Simulation summary

tetragonal (P42/nmc) Hf0.5Zr0.5O2 with Er on 6.25% of the cation sites and compensating vacancies on 1.56% of the O sites, stress-free, one quasi-random Hf15Zr15Er2O63 cell by PBEsol (remark: not checked against measurements) → shortest axis of the pseudocubic unit cell 5.071 Å, second-longest pseudocubic lattice parameter 5.079 Å, maximum pseudocubic lattice parameter 5.152 Å
silicon-doped tetragonal Hf0.5Zr0.5O2 (P42/nmc) with 6.25% of cation sites taken by Si and 1.56% of O sites empty without charge compensation, cell and ions relaxed to zero stress, single Hf15Zr15Si2O63 SQS cell by r²SCAN (remark: not checked against measurements; the tetragonal cell is distorted, and is tetragonal only on average) → shortest axis of the pseudocubic unit cell 5.046 Å, second-longest pseudocubic lattice parameter 5.066 Å, maximum pseudocubic lattice parameter 5.215 Å
monoclinic (P21/c) HfO2 with La on 9.38% of the cation sites and P on 9.38% of the cation sites, stress-free, one quasi-random Hf26La3P3O64 cell by LDA (remark: not checked against measurements) → shortest axis of the pseudocubic unit cell 5.107 Å, second-longest pseudocubic lattice parameter 5.168 Å, maximum pseudocubic lattice parameter 5.291 Å
monoclinic (P21/c) HfO2 with Ti on 12.5% of the cation sites, clamped to the polar phase's (111) plane at -2% biaxial strain, in its own lowest orientation, one quasi-random Hf28Ti4O64 cell by r²SCAN (remark: not checked against measurements; the monoclinic phase is strongly distorted) → shortest axis of the pseudocubic unit cell 5.007 Å, second-longest pseudocubic lattice parameter 5.115 Å, maximum pseudocubic lattice parameter 5.338 Å
monoclinic P21/c ZrO2 doped with 12.5% Ti on the cation sites, in-plane cell vectors of the polar phase's (001) plane scaled by +2% biaxial strain, own orientation of lowest energy, one special quasi-random Zr28Ti4O64 cell by r2SCAN+rVV10 (remark: not checked against measurements) → shortest axis of the pseudocubic unit cell 5.110 Å, second-longest pseudocubic lattice parameter 5.117 Å, maximum pseudocubic lattice parameter 5.365 Å
non-polar orthorhombic (Pbcn) Hf0.5Zr0.5O2 with Ga on 3.12% of the cation sites and Ta on 3.12% of the cation sites, stress-free, one quasi-random Hf15Zr15GaTaO64 cell by r2SCAN+rVV10 (remark: not checked against measurements) → shortest axis of the pseudocubic unit cell 4.939 Å, second-longest pseudocubic lattice parameter 5.184 Å, maximum pseudocubic lattice parameter 5.668 Å
Al-doped monoclinic Hf0.5Zr0.5O2 (P21/c) with Al on 6.25% of cation sites and charge-compensating vacancies on 1.56% of O sites, in-plane cell vectors of the polar phase's (001) plane scaled by +2% biaxial strain, own orientation of lowest energy, one special quasi-random Hf15Zr15Al2O63 cell by r²SCAN (remark: not checked against measurements) → shortest axis of the pseudocubic unit cell 5.131 Å, second-longest pseudocubic lattice parameter 5.132 Å, maximum pseudocubic lattice parameter 5.366 Å
Cd-doped monoclinic ZrO2 (P21/c) with Cd on 9.38% of cation sites and charge-compensating vacancies on 4.69% of O sites, cell and ions relaxed to zero stress, single Zr29Cd3O61 SQS cell by HSE06 (remark: not checked against measurements) → shortest axis of the pseudocubic unit cell 5.175 Å, second-longest pseudocubic lattice parameter 5.180 Å, maximum pseudocubic lattice parameter 5.327 Å
monoclinic P21/c HfO2 doped with 6.25% Si on the cation sites, in-plane cell vectors of the polar phase's (111) plane scaled by +1% biaxial strain, own orientation of lowest energy, one special quasi-random Hf30Si2O64 cell by r²SCAN (remark: not checked against measurements; the monoclinic phase is strongly distorted) → shortest axis of the pseudocubic unit cell 5.044 Å, second-longest pseudocubic lattice parameter 5.164 Å, maximum pseudocubic lattice parameter 5.416 Å
monoclinic HfO2, space group P21/c, anion-doped with nitrogen (6.25% of anion sites) and containing 3.12% compensating oxygen vacancies, variable-cell relaxation to zero stress, Hf32O58N4 supercell by PBEsol (remark: not checked against measurements) → shortest axis of the pseudocubic unit cell 5.117 Å, second-longest pseudocubic lattice parameter 5.169 Å, maximum pseudocubic lattice parameter 5.285 Å
HfO2 (Pbcn, SG 60) with zirconium at 50% of cation sites, cell and ions relaxed to zero stress, single Hf16Zr16O64 SQS cell by PBEsol → shortest axis of the pseudocubic unit cell 4.944 Å, second-longest pseudocubic lattice parameter 5.200 Å, maximum pseudocubic lattice parameter 5.698 Å
P21/c Hf0.5Zr0.5O2 with 12.5% of the cations replaced by La and 6.25% by W, cell and ions relaxed to zero stress, single Hf13Zr13La4W2O64 SQS cell by r2SCAN+rVV10 (remark: not checked against measurements; the monoclinic phase is strongly distorted) → shortest axis of the pseudocubic unit cell 5.142 Å, second-longest pseudocubic lattice parameter 5.211 Å, maximum pseudocubic lattice parameter 5.466 Å